DFT results

Compound	Space group	Case	Functional	Remark	Result
GaIrTiZn	F-43m	-	r2SCAN meta-GGA	-	mh* (harmonic average over directions) 0.485 m_e
KAcSn2Se4	I4/mmm	-	r2SCAN meta-GGA	-	mh* (harmonic average over directions) 0.081 m_e
La2GaGe3	C2	-	HSE06 hybrid DFT	-	D(E) averaged from about 0.4 eV below to about 0.4 eV above EF 0.339 states/eV per atom
orthorhombic AgCNS	Pnnm	-1% biaxial strain in the (001) plane	DFT-LDA	-	strain energy per atom 0.455 meV atom⁻¹; mean in-plane normal stress in the tension-positive convention -0.404 GPa
C4Nb5Mo3	Cm	-	DFT (PBEsol)	-	compression modulus 249 GPa
InNaSe2	C2	using the NaInS2 cell parameters	HSE06 hybrid DFT	-	calculated band gap 2.29 eV
Bi3CuO6	P2/m	-	r2SCAN meta-GGA	without LO-TO splitting	highest Γ-point phonon frequency 598 cm-1
La2Ag2SbP	P-6m2	-	r2SCAN meta-GGA	-	D(E) averaged from about 0.2 eV below to about 0.2 eV above EF 0.883 states/eV per atom; direction-averaged Drude plasma frequency 3.118 eV; unscreened plasma energy in the basal plane 3.407 eV; c-axis unscreened plasma energy 2.438 eV; ⟨ρλ⟩ (orientational average) 16.36 10⁻¹⁶ Ω m²; product of resistivity and electron mean free path in the ab plane 14.56 10⁻¹⁶ Ω m²
CsBeAs	P-6m2	-	DFT-LDA	-	calculated band gap 0.59 eV
GaAl2As2Bi	I-4m2	-	PET-MAD-S 1.6 (machine-learned potential)	-	compression modulus 58 GPa
InTi2C	P63/mmc	+1.2% biaxial strain parallel to (10-10)	r2SCAN meta-GGA	-	mean atomic volume 15.3 Å³ per atom
KHClI	Pm	-	r2SCAN meta-GGA	without LO-TO splitting	highest Γ-point phonon frequency 2061 cm-1